Computed values

triclinic InAl3As3Sb (P1), neutral Al vacancy (next to 3 As and 1 Sb), 32 atoms per supercell, pure elements as reference | r2SCAN | defect formation energy 4.03 eV
monoclinic MgAu6Zn5 (C2/m), neutral Zn vacancy (site 1 of 3), 24 atoms per supercell, pure elements as reference | r2SCAN+SOC (remark: doubtful: it includes the strain energy of another functional's geometry) | defect formation energy 0.62 eV
monoclinic Mo2Ru3Si3Ge2 (P2/m), neutral Si vacancy (next to 2 Ge, 4 Mo, 4 Ru and 4 Si), 30 atoms per supercell, pure elements as reference | PBEsol | defect formation energy 2.26 eV
rhombohedral Rh3Ga4 (R-3m), neutral Rh vacancy (14-fold site), supercell size: 28 atoms, chemical potential limit: Rh-rich | PBEsol | defect formation energy 1.46 eV
trigonal BaYCu2Ge2 (P-3m1), neutral interstitial O, 24 atoms per supercell, pure elements as reference | r2SCAN (remark: doubtful) | defect formation energy -3.63 eV
tetragonal IrMnO4 (I41md), neutral O interstitial, 24 atoms per supercell, pure elements as reference | PBEsol | defect formation energy 2.85 eV
cubic ScNiZn3 (Pm-3m), neutral Zn interstitial, 30 atoms per supercell, pure elements as reference | HSE06 (remark: doubtful: it includes the strain energy of another functional's geometry) | defect formation energy 1.00 eV
monoclinic ordered Sn0.25Si0.25Ge0.5 (Pm), neutral Ge-on-Si antisite (next to 4 Ge), 32 atoms per supercell, pure elements as reference | LDA (remark: doubtful: it includes the strain energy of another functional's geometry) | defect formation energy -0.14 eV
orthorhombic In5PAsSb3 (Imm2), neutral In vacancy (site 3 of 5), 30 atoms per supercell, pure elements as reference | PET-MAD-S 1.6 (machine-learned potential) | defect formation energy 2.68 eV
tetragonal YSc2Rh3 (P4/mmm), neutral Rh vacancy (13-fold site), 24 atoms per supercell, pure elements as reference | r2SCAN+SOC | defect formation energy 2.18 eV
orthorhombic Sc5Si2Te (Fmmm), neutral Si-on-Te antisite, 32 atoms per supercell, pure elements as reference | LDA (remark: doubtful: it includes the strain energy of another functional's geometry) | defect formation energy 1.07 eV
Fr2Se3 (Cc), neutral He interstitial, 30-atom cell, Se-rich | HSE06 (remark: doubtful: it includes the strain energy of another functional's geometry) | defect formation energy 0.26 eV